Within r2SCAN+U, MoB$_{2}$O$_{4}$ in I$\bar{4}$2d, #122 is found to have a net magnetic moment of 0.19 μB per atom. Within r2SCAN, the (001) face of Ta$_{3}$Nb$_{4}$B$_{4}$C$_{4}$ in Immm, #71 (remark: on (001), O next to Nb, H to C) is found to have an energy of H2O's fragments side by side in r2SCAN of -0.24 eV. CsCuHfS$_{3}$ in P2$_{1}$/m, #11 was studied in the study of doping limits (r2SCAN, against HSE06's band edges), where its p-type doping limit above the valence-band top equals -0.69 eV and its n-type doping limit below the conduction-band bottom equals 0.21 eV. BiNb2S4 in C2/m was studied in r2SCAN+rVV10, where its formation energy equals -1.10 eV per atom.